{"formula": "CuHg2InSe4", "sg": "No. 121", "case": "temperature: 300, mass of: Hg, mass: 89.0", "xc": "Boltzmann equation in r2SCAN, with Hg's mass set to 89", "remark": "without scattering by electrons", "r2SCAN Boltzmann-transport lattice thermal conductivity κ_lat at 300 K, averaged over x, y and z, with the mass of one element artificially changed [W/m·K]": 1.66, "r2SCAN Boltzmann-transport lattice thermal conductivity κl along the best-conducting direction at 300 K after mass substitution on one element [W/m·K]": 1.73, "smallest principal component of the lattice thermal conductivity tensor at 300 K from the Boltzmann transport equation with r²SCAN and a modified mass for one element [W/m·K]": 1.50, "r2SCAN-BTE phonon thermal conductivity anisotropy factor (highest/lowest direction) at 300 K after changing the atomic mass of one element": 1.15, "isotopically pure average lattice thermal conductivity at 300 K (r2SCAN, BTE, one element's mass changed) [W/m·K]": 1.66, "BTE-calculated LTC along the a axis at 300 K using r2SCAN with one element assigned a different mass [W/m·K]": 1.73}
{"formula": "LaZn2Al2", "sg": "No. 139", "xc": "r2SCAN meta-GGA", "ρ(300 K) for 8 nm × 8 nm wire (r2SCAN, SOC-corrected where applicable) [μΩ-cm]": 33.2, "r2SCAN Drude scattering time τ of electrons at 300 K, including any SOC correction [fs]": 15.3, "ρph(77 K) from Ziman's resistivity formula [μΩ-cm]": 2.13, "ħω_p (r2SCAN, incl. any SOC correction) [eV]": 4.81, "temperature coefficient of the phonon-limited resistivity at 300 K (r2SCAN, with any spin-orbit correction) [% per K]": 0.366, "ρ_max/ρ_min over directions (r2SCAN, SOC-corrected where applicable)": 1.99}